Computed values

When Zr2CuIn8 [P4/mmm] (spin polarisation off) is calculated with r2SCAN, the G-modulus is 30 GPa and the Young's modulus is 80 GPa.
When YBC2N2 [R-3m] is calculated with r2SCAN+rVV10, the net magnetic moment μ is 0.00 Bohr magnetons per atom.